DFT results

harmonic transition-state theory on rev-vdW-DF2 run on the reaction Ru(cymene)(tmm)* → Ru(cymene)* + tmm* on Ru(0001) precovered with 10.1 H per nm², 1.59 nm² cell, cymene: p-cymene, tmm: trimethylenemethane (remark: this method missed its lab check on clean surfaces' barriers; the search may have missed a lower arrangement of the layer; the path may rise further; any barrier to entering the layer is left out; only an estimate, as no saddle converged; may be too fast, as any rise to the separated fragments isn't counted) finished: log10 of the reactive uptake coefficient at 300 °C, excluding site blocking by the layer = 0.0
harmonic transition-state theory on r²SCAN+rVV10//rev-vdW-DF2 run on elementary step CH₃OH* → CH₃O* + H* on F-covered Mo(110) with 7.1 preadsorbed F atoms per nm², 1.12 nm² cell (remark: the same calculation in rev-vdW-DF2 missed its lab check on clean surfaces' barriers; the barrier may be too high, as the path starts above the reactants' lowest state; the layer rearranges into a higher form than its reference, and a lower one may exist; any barrier to entering the layer is left out) finished: log10 of the reactive uptake coefficient at 300 °C, excluding site blocking by the layer = 0.0